First-principles data

At the HSE06 + spin-orbit coupling level, electrons in ZnGa2SeS3 in P1 shows a peak thermoelectric power factor per relaxation time at 300 K of 2.0 ×10¹⁰ W/(m K² s), a peak thermoelectric power factor per relaxation time at 600 K of 8.3 ×10¹⁰ W/(m K² s) and a peak thermoelectric power factor per relaxation time at 900 K of 19 ×10¹⁰ W/(m K² s). At the r2SCAN + spin-orbit coupling level, holes in Ca3TeS2 in P-3m1 shows a peak thermoelectric power factor per relaxation time at 300 K of 4.2 ×10¹⁰ W/(m K² s), a peak thermoelectric power factor per relaxation time at 600 K of 8.4 ×10¹⁰ W/(m K² s) and a peak thermoelectric power factor per relaxation time at 900 K of 12 ×10¹⁰ W/(m K² s). At the r2SCAN + spin-orbit coupling level, holes in C8H4O4Sn in C2 (remark: The holes are so heavy that they may hop rather than move in bands, which the calculation assumes) shows a peak thermoelectric power factor per relaxation time at 300 K of 7.7 ×10¹⁰ W/(m K² s), a peak thermoelectric power factor per relaxation time at 600 K of 9.9 ×10¹⁰ W/(m K² s) and a peak thermoelectric power factor per relaxation time at 900 K of 9.7 ×10¹⁰ W/(m K² s). At the HSE06 + spin-orbit coupling level, holes in PbB4O7 in Pmn21 shows a peak thermoelectric power factor per relaxation time at 300 K of 6.1 ×10¹⁰ W/(m K² s), a peak thermoelectric power factor per relaxation time at 600 K of 19 ×10¹⁰ W/(m K² s) and a peak thermoelectric power factor per relaxation time at 900 K of 33 ×10¹⁰ W/(m K² s).